DFT results

We ran PBEsol on HSE06 geometries on an O vacancy with added 2 H (charge 0; 0.8 Å into the amorphous Al2O3 from the interface; nearest its centre are H at 0.7 Å, H at 1.2 Å and Al at 1.7 Å) in a stack of amorphous Al2O3 on amorphous SiO2 (remark: atoms' shifts narrowly missed their lab check; one small model of the interface) and found that its defect-induced initial-state Al 2p core-level shift for one atom 1.7 Å from the defect center is 0.71 eV, its defect-induced initial-state Si 2p core-level shift for one atom 2.1 Å from the defect center is 0.37 eV, its defect-induced initial-state O 1s core-level shift for one atom 2.5 Å from the defect center is 0.12 eV, its defect-induced initial-state O 1s core-level shift for one atom 2.6 Å from the defect center is 0.30 eV, its defect-induced initial-state O 1s core-level shift for one atom 2.7 Å from the defect center is 0.36 eV and its defect-induced initial-state O 1s core-level shift for one atom 2.8 Å from the defect center is 0.20 eV.
We ran PBEsol on HSE06 geometries on interstitial H (charge -1; 5.2 Å into the amorphous Al2O3 from the interface at the Ga face (0001) of GaN; nearest its centre are H at 0.0 Å, Al at 1.6 Å and Al at 2.3 Å) in a stack of Al2O3/GaN(0001) (remark: atoms' shifts narrowly missed their lab check; one small model of the interface; the glass has partly ordered; atoms move off their sites) and found that its defect-induced initial-state Al 2p core-level shift for one atom 1.6 Å from the defect center is -0.78 eV, its defect-induced initial-state Al 2p core-level shift for one atom 2.3 Å from the defect center is -0.73 eV, its defect-induced initial-state O 1s core-level shift for one atom 2.4 Å from the defect center is -1.20 eV, its average initial-state O 1s BE shift due to the defect for 2 atoms 2.6 Å from its center is -0.36 eV, its average initial-state O 1s BE shift due to the defect for 2 atoms 2.7 Å from its center is -0.33 eV and its defect-induced initial-state O 1s core-level shift for one atom 2.8 Å from the defect center is -0.37 eV.
When an O vacancy (charge +2; 3.3 Å into the amorphous Al2O3 from the interface; nearest its centre are Al at 2.1 Å, Al at 2.2 Å and O at 2.4 Å) in a stack of all-amorphous Al2O3-on-In3GaZn2O8 stack is calculated with PBEsol on HSE06 geometries (remark: atoms' shifts narrowly missed their lab check; one small model of the interface; includes a wider rearrangement of the stack), the defect-induced initial-state Al 2p core-level shift for one atom 3.0 Å from the defect center is 0.66 eV, the defect-induced initial-state O 1s core-level shift for one atom 3.2 Å from the defect center is 0.76 eV, the defect-induced initial-state O 1s core-level shift for one atom 3.5 Å from the defect center is -0.13 eV and the defect-induced initial-state Al 2p core-level shift for one atom 3.6 Å from the defect center is 0.30 eV.
When an O vacancy (charge +2; 0.5 Å into the amorphous HfO2 from the interface; nearest its centre are O at 1.3 Å, Hf at 1.7 Å and O at 1.9 Å) in a stack of amorphous HfO2 on amorphous Al2O3 is calculated with PBEsol on HSE06 geometries (remark: atoms' shifts narrowly missed their lab check; one small model of the interface; includes a wider rearrangement of the stack; atoms move off their sites), the defect-induced initial-state Al 2p core-level shift for one atom 2.7 Å from the defect center is 0.17 eV, the defect-induced initial-state O 1s binding-energy shift for one atom 2.8 Å from the defect center (lower-valued of 2 site types at that distance) is -0.69 eV, the initial-state O 1s core-electron binding energy shift (ΔCEBE) induced by the defect on one atom lying 2.8 Å from its centre, the higher in value of 2 classes at that radius is 0.41 eV, the defect-induced initial-state O 1s core-level shift for one atom 2.9 Å from the defect center is 0.06 eV, the defect-induced initial-state O 1s core-level shift for one atom 3.0 Å from the defect center is 0.26 eV and the defect-induced initial-state Hf 4f core-level shift for one atom 3.0 Å from the defect center is 0.08 eV.